monoclinic PbCdSn₂Se₄ (#10) was studied in LDA, where its lowest optical phonon at the zone centre (negative if imaginary) equals 38.64 cm⁻¹.
tetragonal ZnPtNi₂N (#123) was studied in rev-vdW-DF2+SOC, where its density of states within about 0.4 eV of the Fermi level equals 0.696 states/eV per atom.
Within PBEsol, tetragonal Ta₂W₂Cu (#139) is found to have a volume of 15.7 Å³ per atom.
Within HSE06, rhombohedral Zr₂CO (#166) is found to have a lowest optical phonon at the zone centre (negative if imaginary) of 185.4 cm⁻¹.
B3N2P (Imm2) (+3.6% biaxial strain in the (100) plane, other dimensions held) was studied in GFN1-xTB (tight binding) (remark: without LO-TO splitting), where its top optical phonon equals 902 cm⁻¹.
Within vdW-DF3-opt2, tetragonal RuO₄ (#121) (at a pressure of 6 GPa) is found to have a volume of 12.3 Å³ per atom.
rhombohedral Te₃Se₅O₁₈ (#146) was studied in HSE06+D3(BJ) (remark: doubtful: it includes the strain energy of another functional's geometry), where its energy of mixing from Te4O9 and Se4O9 in the R-3 structure equals 47.75 meV/atom.
Within SevenNet-l3i5+D3(BJ) (machine-learned potential), monoclinic RbK₃Zn₂As₂H₂ (#6) (-1.2% [001] uniaxial strain) is found to have a volume of 25.2 Å³ per atom.